Simulation summary

At the hybrid DFT (HSE06) level, interstitial N in β-Si3N4 (P63/m) (charge -2, spin 1/2, about C1 symmetry, nucleus: Si with 4 N at 1.70 to 1.76 Å, 2.89 Å from the atom with the most spin) (remark: this charge is never the stable one) shows a local spin population from Voronoi analysis of -0.001 electrons, a s-orbital spin population in the atom's PAW sphere of -0.001 electrons, a net p-electron spin within the atom's projector augmented-wave sphere of -0.002 electrons and a d-orbital spin population in the atom's PAW sphere of 0.002 electrons.
According to hybrid DFT (HSE06), the point defect Li_i in monoclinic hafnia (P2_1/c) (charge 0, spin 1/2, about C1 symmetry, nucleus: Hf with 7 O at 2.05 to 2.23 Å, 3.3 Å from the atom with the most spin) (remark: this charge is never the stable one) has a local spin population from Voronoi analysis of 0.031 electrons, a s-orbital spin population in the atom's PAW sphere of 0.001 electrons and a d-orbital spin population in the atom's PAW sphere of 0.030 electrons.
According to DD-PBE0 on HSE06 geometries, C_i-C_i in silicon (charge -1, spin 1/2, about Cs symmetry, nucleus: Si with 2 C at 1.78 to 1.86 Å and 3 Si at 2.32 to 2.48 Å, 1.86 Å from the atom with the most spin, mean of 2 alike) has a local spin population from Voronoi analysis of 0.016 electrons.
At the DD-PBE0 on HSE06 geometries level, P on Si's site next to interstitial H in Si2N2O (Cmc21) (charge +1, spin 1/2, about C1 symmetry, nucleus: Si with 1 O at 1.62 Å and 3 N at 1.72 to 1.74 Å, 2.82 Å from the atom with the most spin) (remark: this charge is never the stable one) shows a local spin population from Voronoi analysis of -0.001 electrons.